Computed values

- cubic ordered InAs0.75P0.25 in P-43m, cubic: MACE-MPA-0 (machine-learned potential) compression modulus 57 GPa
- trigonal ZnSiN2 (zinc silicon nitride) in P3m1, trigonal: r2SCAN+D3(BJ)-ATM compression modulus 192 GPa
- L12 AlNi3: MACE-MPA-0 (machine-learned potential) compression modulus 160 GPa [measured: bulk modulus 173.9 GPa (L1_2)]
- Li7Mg in Im-3m: PET-MAD-S 1.6 (machine-learned potential) compression modulus 14 GPa
- orthorhombic ordered Sn0.25Si0.5Ge0.25O2 in Pmmm, orthorhombic: rigid-ion Morse (force field) compression modulus 274 GPa
- tetragonal Hf2CN in P4/mmm, tetragonal: GGA-PBE compression modulus 264 GPa
- cubic Cs2NbSbO6 in Fm-3m, cubic: MACE-MPA-0 (machine-learned potential) compression modulus 134 GPa
- tetragonal ScSiGeNbO8 in I-4m2, tetragonal: LDA compression modulus 228 GPa
- Bh CoPt in P-6m2, hexagonal: MEAM (force field) compression modulus 244 GPa
- altaite (lead monotelluride): LDA compression modulus 49 GPa [measured: bulk modulus 41.1 GPa (303 K)]
- orthorhombic Sn2SiGe3 in Cmc21, orthorhombic: PET-MAD-S 1.6 (machine-learned potential) compression modulus 58 GPa
- zinc-blende carborundum: GGA-PBE compression modulus 214 GPa [measured: bulk modulus 227 GPa (3C, Raman)]